According to PBEsol, substitutional gallium on the silicon site (GaSi) in Cu2SiO3 (space group Cmc21) (site fraction 1/6) (remark: doubtful: the moment doesn't fit the electron count, so bands are partly filled on this k-mesh) has a net spin magnetization integrated over the cell of 0.511 μB and a largest local spin magnetic moment μ_spin of 0.050 μB.
According to r²SCAN, substitutional lead on the phosphorus site (PbP) (4-fold site) in Sr2Zn2P3 (space group P-1) (site fraction 1/12) (remark: doubtful) has a net spin magnetization integrated over the cell of 0.222 μB and a largest local spin magnetic moment μ_spin of 0.036 μB.
According to r²SCAN+D4, the neutral aluminum vacancy (VAl) (site 3 of 4) in ordered Ga0.5Al0.5Te0.5Se0.5 (space group P3m1) (periodic cell with 48 atoms) (remark: doubtful) has a net spin magnetization integrated over the cell of 0.375 μB and a largest local spin magnetic moment μ_spin of 0.029 μB.
At the AM05 level, substitutional zinc on the silver site (ZnAg) in AgNi2AsO6 (space group R3) (site fraction 1/4) shows a net spin magnetization integrated over the cell of 6.998 μB and a largest local spin magnetic moment μ_spin of 1.352 μB.
At the WC level, substitutional phosphorus on the oxygen site (PO) in BaIn2O4 (space group I41/amd) (site fraction 1/16) shows a net spin magnetization integrated over the cell of 1 μB and a largest local spin magnetic moment μ_spin of 0.599 μB.
At the LDA level, In substituting for Ge (site 2 of 2) in SnGe2SiSe8 (space group P2) (1 in 8) (remark: doubtful) shows a net spin magnetization integrated over the cell of 0.003 μB and a largest local spin magnetic moment μ_spin of 0.000 μB.
According to r²SCAN+D3(BJ), substitutional cobalt on the silver site (CoAg) in AgC4N3 (space group Cm) (site fraction 1/4) has a net spin magnetization integrated over the cell of 2 μB and a largest local spin magnetic moment μ_spin of 1.934 μB.
According to PBEsol, Ti substituting for Al in CuAlTe2 (space group I-42d) (1 in 8) has a net spin magnetization integrated over the cell of 1.001 μB and a largest local spin magnetic moment μ_spin of 0.841 μB.
According to r²SCAN, Co substituting for In in zinc-blende InSb (space group F-43m) (1 in 16) (remark: doubtful: the moment doesn't fit the electron count, so bands are partly filled on this k-mesh) has a net spin magnetization integrated over the cell of 2.889 μB and a largest local spin magnetic moment μ_spin of 2.144 μB.
At the r²SCAN+rVV10 level, substitutional mercury on the copper site (HgCu) in Cu2MnGeS4 (space group I-42m) (site fraction 1/8) shows a net spin magnetization integrated over the cell of 19.02 μB and a largest local spin magnetic moment μ_spin of 4.231 μB.
At the MS1 level, substitutional tellurium on the bromine site (TeBr) in H4MnO2Br2 (space group C2/m) (site fraction 1/8) (remark: not the ground state) shows a net spin magnetization integrated over the cell of 19 μB and a largest local spin magnetic moment μ_spin of 4.553 μB.
According to PBEsol, substitutional zinc on the iron site (ZnFe) in SrLaFeSnO6 (space group Pc) (site fraction 1/4) (remark: not the ground state) has a net spin magnetization integrated over the cell of 14 μB and a largest local spin magnetic moment μ_spin of 3.675 μB.
According to r²SCAN, substitutional sodium on the nickel site (NaNi) in BaNiO3 (space group P63mc) (site fraction 1/6) has a net spin magnetization integrated over the cell of 3 μB and a largest local spin magnetic moment μ_spin of 0.301 μB.
According to HSE06, substitutional selenium on the sulfur site (SeS) in HgFeC4N4S4 (space group I-4) (site fraction 1/8) (remark: doubtful: it relaxed to a cell whose proportions differ from the given one's by over 8%) has a net spin magnetization integrated over the cell of 8 μB and a largest local spin magnetic moment μ_spin of 3.471 μB.
At the PBEsol level, substitutional cobalt on the nickel site (CoNi) in YNi4In (space group F-43m) (site fraction 1/16) (remark: doubtful) shows a net spin magnetization integrated over the cell of 0.596 μB.
According to MS-PBEl, the neutral gallium vacancy (VGa) (site 6 of 7) in Ga7N2P3As2 (space group P1) (periodic cell with 28 atoms) (remark: doubtful: the moment doesn't fit the electron count, so bands are partly filled on this k-mesh) has a net spin magnetization integrated over the cell of 0.538 μB and a largest local spin magnetic moment μ_spin of 0.153 μB.